monoclinic Ti2CuGa3 (Cm, #8) was studied in r²SCAN, where its 3d-projected electron count per Ti site in the occupied bands equals 3.0, its band center ε_3d − EF of occupied Ti states equals -1.72 eV, its 3d-projected electron count per Cu site in the occupied bands equals 9.7, its band center ε_3d − EF of occupied Cu states equals -3.71 eV, its 4s-projected electron count per Ga site in the occupied bands equals 1.1 and its band center ε_4s − EF of occupied Ga states equals -7.46 eV.

BaAg2GeSeS3 (P1) was studied in r2SCAN+rVV10, where its 4d-projected electron count per Ag site in the occupied bands equals 9.8, its occupied Ag 4d band center relative to the valence band maximum equals -4.22 eV, its 5p-projected electron count per Ba site in the occupied bands equals 6.0, its occupied Ba 5p band center relative to the valence band maximum equals -13.48 eV, its 4s-projected electron count per Ge site in the occupied bands equals 1.2 and its occupied Ge 4s band center relative to the valence band maximum equals -11.20 eV.

trigonal dysprosium oxysulfide (P-3m1, #164) was studied in r²SCAN, where its 5d-projected electron count per Dy site in the occupied bands equals 1.4, its occupied Dy 5d band center relative to the valence band maximum equals -2.99 eV, its 2p-projected electron count per O site in the occupied bands equals 4.9, its occupied O 2p band center relative to the valence band maximum equals -2.69 eV, its 3p-projected electron count per S site in the occupied bands equals 4.8 and its occupied S 3p band center relative to the valence band maximum equals -1.54 eV.

rhombohedral Hf2BiAs (R3m, #160) was studied in r²SCAN, where its 4s-projected electron count per As site in the occupied bands equals 1.4, its band center ε_4s − EF of occupied As states equals -12.57 eV, its 4p-projected electron count per As site in the occupied bands equals 3.7 and its band center ε_4p − EF of occupied As states equals -4.69 eV.